Calculated properties

We ran GGA-PBEsol on randomly distributed substitutional Al on Ru sites in ruthenium aluminide (space group Pm3̄m, #221) (concentration 12% on the ruthenium sublattice, 6.1 per 100 sites overall) and found that its closest Ru···Ru contact is 2.86 Å, its d_min(Ru–Al) is 2.41 Å and its closest Al···Al contact is 2.57 Å.